InPd2 (space group Pnma) | MS-B86bl | density of states within about 0.4 eV of the Fermi level 0.410 states/eV per atom
Co7Hf4Si6 (space group Im-3m), Au(Co) center (6-fold site), substitution level 1/14 | DFT (r2SCAN) | density of states within about 0.4 eV of the Fermi level 0.552 states/eV per atom
CTi2V (space group P6_3/mmc), v(C)⁰ center, 32-site supercell | HSE03 (remark: doubtful: the cells may differ in a second way, such as a distortion that only some of them made, so their differences needn't come from the stated change) | density of states within about 0.4 eV of the Fermi level 0.749 states/eV per atom
PtPdSi (space group P4/nmm), Ga substituting for Si, 1 in 8 | r2SCAN+SOC | density of states within about 0.4 eV of the Fermi level 0.147 states/eV per atom
BiGe2Y2 (space group P4/mbm), Sb(Bi) center, substitution level 1/6 | HSE12s | density of states within about 0.4 eV of the Fermi level 0.449 states/eV per atom
CaCu2O4Sb2Se2 (space group P-1) | DFT (r2SCAN) | density of states within about 0.4 eV of the Fermi level 0.343 states/eV per atom
Mo7Pt3W2 (space group Pm), Ta(W) center (site 2 of 2), substitution level 1/4 | MGGAC | density of states within about 0.4 eV of the Fermi level 0.825 states/eV per atom
SnTi3 (space group Pm-3m), Ca(Sn) center, substitution level 1/8 | DFT (r2SCAN) | density of states within about 0.4 eV of the Fermi level 1.287 states/eV per atom
In4S2Se3 (space group C2/m), Si(In) center (next to 3 S and 3 Se), substitution level 1/12 | HSEsol | density of states within about 0.4 eV of the Fermi level 0.179 states/eV per atom
As5Ca8Se (space group I-4), C(i)⁰ center, 28-site supercell | hybrid DFT (HSE06) | density of states within about 0.4 eV of the Fermi level 0.083 states/eV per atom
O6Ta2Ti (space group P4_2/mnm) | hybrid DFT (HSE06) | density of states within about 0.4 eV of the Fermi level 0.197 states/eV per atom | spin polarisation near the Fermi level 62.84 % | largest spin moment on one atom 0.944 μB
L10 IrV, As(V) center, substitution level 1/16 | r2SCAN+SOC | density of states within about 0.4 eV of the Fermi level 0.924 states/eV per atom
AlLa3O (space group Pm-3m) | r2SCAN+SOC | density of states within about 0.4 eV of the Fermi level 0.649 states/eV per atom
Mg3Pt12W (space group P4/mmm), V(Pt)⁰ center (site 2 of 5), 32-site supercell | optB86b-vdW | density of states within about 0.4 eV of the Fermi level 0.703 states/eV per atom
TiPtNiZn (space group I-4m2), Hf substituting for Ti, 1 in 8 | DFT (r2SCAN) | density of states within about 0.4 eV of the Fermi level 0.560 states/eV per atom
Ta4IrCo (space group P4/mcc), neutral Ta vacancy, 24-atom cell | hybrid DFT (HSE06) | density of states within about 0.4 eV of the Fermi level 0.626 states/eV per atom
Ta3NbPt12 (space group Fmm2) | DFT (PBEsol) | density of states within about 0.4 eV of the Fermi level 0.551 states/eV per atom | energy of mixing from TaPt3 and NbPt3 in the Pmmn structure -0.206 meV/atom
Ca3Ag2Al7 (space group R-3m), Cd substituting for Ag, 1 in 8 | HISS | density of states within about 0.4 eV of the Fermi level 0.303 states/eV per atom
Nb4Pt (space group Fmmm) | DFT (r2SCAN) | density of states within about 0.4 eV of the Fermi level 0.971 states/eV per atom
CHf8N7 (space group P2/m) | hybrid DFT (HSE06) | density of states within about 0.4 eV of the Fermi level 0.176 states/eV per atom
Mo2NbW5 (space group I4/mmm) | SG4 | density of states within about 0.4 eV of the Fermi level 0.454 states/eV per atom
Al3Mo4 (space group I4/mmm), V(Mo)⁰ center (next to 5 Al and 9 Mo), 35-site supercell | r2SCAN-L | density of states within about 0.4 eV of the Fermi level 0.500 states/eV per atom
Mg2Mo3O8 (space group P6_3mc) | DFT (r2SCAN) (remark: doubtful: a label or description may not fit the structure that was computed) | density of states within about 0.4 eV of the Fermi level 0.038 states/eV per atom
AlCuMo2Ru4 (space group R-3m), V(Mo)⁰ center, 32-site supercell | r2SCAN+SOC | density of states within about 0.4 eV of the Fermi level 0.548 states/eV per atom